At the r²SCAN level, the Li/InGaP2(110) metal-semiconductor junction shows an interfacial energy of -2.95 J/m2.

According to r²SCAN, the YAs/AlGaAs2(001) metal-semiconductor junction has an interfacial energy of 0.887 J/m2.